Computed values

We ran HSE06 on Y₄PdO₇ in C2/m (on the lattice of La4PdO7) and found that its calculated smallest direct gap is 2.430 eV.

When BiAs₇S₁₂ in Pm is calculated with rVV10, the calculated smallest direct gap is 0.941 eV.

When Sc3Y2Al2N7 in R3m is calculated with PBEsol (remark: doubtful: the gap is so narrow that the bands may be crossed or inverted), the calculated smallest direct gap is 0.875 eV.

We ran MS-B86bl on Ru2As2TeSe in P-1 and found that its calculated smallest direct gap is 1.036 eV.

When In₂Al₄Sb₃As₃ in P3m1 (on the lattice of Ga2Al4Sb3As3) is calculated with HSEsol, the calculated smallest direct gap is 0.383 eV.

We ran PBEsol+D3(BJ) on C₃H₆N₈O₆ in P-1 (at 2 GPa) and found that its calculated smallest direct gap is 1.855 eV.

When Y2Ga4ScAlN8 in Amm2 (-3% uniaxial strain along [001]) is calculated with r2SCAN, the calculated smallest direct gap is 2.078 eV.

When MgCdZnHgTe₄ in Pmm2 (-1% uniaxial strain along [010]) is calculated with HSE12s, the calculated smallest direct gap is 1.496 eV.

We ran PBEsol on In₃Al₃P₂As₄ in P3m1 (+1.5% biaxial strain in the (0001) plane) and found that its calculated smallest direct gap is 0.490 eV.

We ran HSE06 on C10HgMn2O10 in P-1 and found that its calculated smallest direct gap is 3.764 eV.

We ran HSE06+D3(BJ) on C₁₀H₁₂N₂O₈S₂ in P-1 (at 0.5 GPa) and found that its calculated smallest direct gap is 5.184 eV.

We ran DD-RSH-CAM on BaSr2CaHf2Ti2O12 in R3m and found that its calculated smallest direct gap is 5.195 eV.

We ran evGW0@r²SCAN on Y₃NbO₇ in Cmcm and found that its calculated smallest direct gap is 5.175 eV.

When Ru₂As₃N in Pm is calculated with HSE06 (remark: doubtful), the calculated smallest direct gap is 1.032 eV.

When Mg₂Ge₃ZnO₆ in Pm is calculated with HSE06, the calculated smallest direct gap is 2.621 eV and the median optical transition energy is 7.191 eV.

We ran HSE06 on ZnGaSnSb₃ in Imm2 (remark: doubtful) and found that its calculated smallest direct gap is 0.215 eV.

When Sn₂Ge₅Se₃Te₄ in Cm is calculated with HSE06, the calculated smallest direct gap is 0.259 eV.

When SrCa₄MgSe₆ in C2/m is calculated with MS2, the calculated smallest direct gap is 3.217 eV.

When C18H12Br4 in P-1 (+1.2% biaxial strain in the (001) plane) is calculated with vdW-DF3-opt2, the calculated smallest direct gap is 1.524 eV.

When Sr₃Bi₂O₄Te₂ in R-3m is calculated with HSE06+D3(BJ), the calculated smallest direct gap is 1.883 eV and the hole conductivity effective mass (directional harmonic mean) is 0.251 m0.

We ran r²SCAN-L on PdPtGe₂S₆ in Cm and found that its calculated smallest direct gap is 1.449 eV.

We ran DD-r²SCANH on C₈H₁₆N₂O₈S₂ in P-1 (at 1.5 GPa) and found that its calculated smallest direct gap is 6.575 eV.

We ran TASK on V₂MoO₈ in Cmm2 (-1.5% uniaxial strain along [100]) and found that its calculated smallest direct gap is 1.966 eV.

We ran DD-r²SCANH on Al2GeSe in I-42d (-2.4% biaxial strain in the (001) plane, other dimensions held) and found that its calculated smallest direct gap is 2.105 eV.